Calculated properties

Calculations on IrF6* + B* → IrF5* + BF* over Ir(211) at an B precoverage of 3.7 per nm² (A = 1.09 nm²) with harmonic transition-state theory on optB88-vdW//rev-vdW-DF2 (remark: the same calculation in rev-vdW-DF2 missed its lab check on clean surfaces' barriers; the barrier may be too high, as the path starts above the reactants' lowest state; may be too fast, as any rise to the separated fragments isn't counted) yield a log10 of the forward rate constant in s⁻¹ (200 °C, per site at unit coverages) of 7.0, a log10 of the forward rate constant in s⁻¹ (300 °C, per site at unit coverages) of 8.0 and a log10 of the forward rate constant in s⁻¹ (400 °C, per site at unit coverages) of 8.7.
Calculations on an O vacancy near the SiO2/GaN interface, polar faces of GaN (1.1 Å into the amorphous SiO2 from interface 2, the N face, (000-1), of GaN against SiO2, total charge 0, reaction: Si-Si + H2O → Si-OH + H-Si) with RPBE (remark: one path at one site in one model; an end point may not be fully relaxed; not checked against measurements) yield a forward barrier of 2.11 eV.
Calculations on the reaction O(g) → O(surface) on O-covered Pd(111) at a coverage of 22.9 O atoms/nm², starting from the clean surface (cell area 0.79 nm²) with RPBE//r2SCAN+rVV10 (remark: r2SCAN+rVV10 missed its lab check; a rebuilt layer, which a real surface needn't reach; its electronic state is in doubt; r2SCAN+rVV10's magnetism here may be an artefact) yield a mean reaction energy (from zero up to this coverage) of -3.21 eV.
With rev-vdW-DF2, we obtain for Al(CH3)Cl* dissociation to Al(CH3)* + Cl* at the (100) surface of rhodium (remark: this method puts whole depositions too far uphill) a reaction energy (each species adsorbed separately) of -0.58 eV.